Simulation summary

## Ti2CdC (P63/mmc)
DFT (r2SCAN) results
width of the hyperbolic energy window: 0.00 eV
CIE 1976 a,b chroma: 5
CIE L*: 71
a* (CIE 1976 L*a*b*): 4
CIE b*: -3
minimum plasma frequency over polarization directions: 2.00 eV

## TlBa2TeO6 (Fm-3m), wavelength: 633, thickness: 200
DFT (PBEsol) results
minimum plasma frequency over polarization directions: 3.31 eV
transparency bandwidth above the lowest plasmon energy: 0.01 eV
reflectivity at 633 nm: 6 %
plasmonic figure of merit −ε′/ε″ at 633 nm: 0.00
CIE L*: 32
a* (CIE 1976 L*a*b*): -1